First-principles data

When AuPd4In (Cmmm) is calculated with DFT-HSE06 (remark: doubtful: it relaxed to a cell whose proportions differ from the given one's by over 8%), the formation energy is -0.44 eV atom⁻¹. We ran MACE-MPA-0 (machine-learned potential) on LiC2O2 (#12) and found that its formation energy is -1.24 eV atom⁻¹. When Au2SnP2 (#164) is calculated with DFT-HSE06 (remark: doubtful: it includes the strain energy of another functional's geometry), the formation energy is 0.21 eV atom⁻¹. When Sr4N2FCl (#166) is calculated with DFT-r2SCAN, the formation energy is -1.90 eV atom⁻¹. We ran DFT-PBEsol on CaLa2ZrO6 (#148) and found that its formation energy is -3.44 eV atom⁻¹. We ran DFT-PBEsol on SrTe3 (#113) and found that its formation energy is -0.81 eV atom⁻¹. When Co4Fe3Pd (#187) is calculated with rSCAN (remark: doubtful: it includes the strain energy of another functional's geometry), the formation energy is 0.09 eV atom⁻¹. We ran SOGGA11 on Cd4Pd6SnPb (#12) (remark: doubtful: it includes the strain energy of another functional's geometry) and found that its formation energy is -0.37 eV atom⁻¹. When Sr2CuO2ClI (#107) is calculated with DFT (LDA) (remark: doubtful: it includes the strain energy of another functional's geometry), the formation energy is -2.44 eV atom⁻¹. When Pd2Cu5 (#15) is calculated with DFT-r2SCAN, the formation energy is -0.08 eV atom⁻¹. We ran rSCAN on CsRbSn2O3 (#166) (remark: doubtful: it includes the strain energy of another functional's geometry) and found that its formation energy is -1.56 eV atom⁻¹. When Sc2Ni9Ga (#123) is calculated with DFT-HSE06 (remark: doubtful), the formation energy is -0.39 eV atom⁻¹. We ran SevenNet-l3i5 (machine-learned potential) on MnFe6Ge6 (P6/mmm) and found that its formation energy is -0.16 eV atom⁻¹. When MgHg4S2Se3 (#160) is calculated with BLYP (remark: doubtful: it includes the strain energy of another functional's geometry), the formation energy is -0.49 eV atom⁻¹. When Ti3Cr2 (#139) is calculated with SevenNet-l3i5 (machine-learned potential), the formation energy is -0.08 eV atom⁻¹. When Ga7P6Sb (#160) is calculated with SevenNet-0 (machine-learned potential), the formation energy is -0.36 eV atom⁻¹. We ran DFT-PBEsol on Ti4NiGaN2 (#187) and found that its formation energy is -1.22 eV atom⁻¹. When MgZrPdHg (#216) is calculated with WC, the formation energy is -0.50 eV atom⁻¹. We ran OFR2 on Pt4AgPdSi2 (Cm) (remark: doubtful: it includes the strain energy of another functional's geometry) and found that its formation energy is -0.40 eV atom⁻¹. We ran MS1 on ordered Sn0.4375Ge0.4375Si0.125 (#156) (remark: doubtful: it includes the strain energy of another functional's geometry) and found that its formation energy is 0.10 eV atom⁻¹. We ran DFT (LDA) on CuOCl (#33) and found that its formation energy is -0.61 eV atom⁻¹. We ran DFT-PBEsol on Pd2NiSn (#123) and found that its formation energy is -0.40 eV atom⁻¹. When BaTiP2 (R-3m) is calculated with RPA@r2SCAN, the formation energy is -1.02 eV atom⁻¹. When Zn4S2SeTe (#156) is calculated with DFT (LDA), the formation energy is -0.67 eV atom⁻¹.